Calculated properties

crystal; space group; case; method; remark; result
AgCuIn₂S₄ (silver copper indium sulfide); No. 160; -; ensemble Monte Carlo (on r2SCAN's valleys corrected by HSE06); with imaginary phonons left out, with the atoms held under strain; "MC-simulated electron mobility μ_n along the applied field 120 cm²/Vs; average electron energy at 100 kV/cm 0.133 eV; electron v_avg from x = 0 to 50 nm under an applied field of 100 kV/cm 0.91 10⁷ cm/s; drift velocity of electrons in an electric field of 100 kV/cm 0.91 10⁷ cm/s"
Be4TeSe3; I-42m; bands: hse06, direction: fastest, kelvin: 300, field: 100, length: 50, deformation: 1.22; ensemble Monte Carlo (on r2SCAN's valleys corrected by HSE06, with an input set by hand); with an input chosen by hand; MC-simulated electron mobility μ_n along the applied field 610 cm²/Vs
Ga₂Se₅ (gallium selenide); No. 87; bands: hse06, direction: fastest, kelvin: 300, field: 100, length: 50; ensemble Monte Carlo (on r2SCAN's valleys corrected by HSE06); with couplings borrowed from higher states; MC-simulated electron mobility μ_n along the applied field 140 cm²/Vs
CdI2-type SiS₂; No. 164; -; ensemble Monte Carlo (on r2SCAN's valleys corrected by HSE06); -; "MC-simulated electron mobility μ_n along the applied field 210 cm²/Vs; average electron energy at 100 kV/cm 0.060 eV; electron v_avg from x = 0 to 50 nm under an applied field of 100 kV/cm 1.03 10⁷ cm/s; drift velocity of electrons in an electric field of 100 kV/cm 1.06 10⁷ cm/s"
AgMgBe2AlTe5; P1; bands: hse06, direction: fastest, kelvin: 300, field: 100, length: 50; ensemble Monte Carlo (on r2SCAN's valleys corrected by HSE06); -; MC-simulated electron mobility μ_n along the applied field 140 cm²/Vs
Li₂Zn₃GeP₄; No. 121; bands: hse06, direction: fastest, kelvin: 300, field: 100, length: 50; ensemble Monte Carlo (on r2SCAN's valleys corrected by HSE06); -; MC-simulated electron mobility μ_n along the applied field 620 cm²/Vs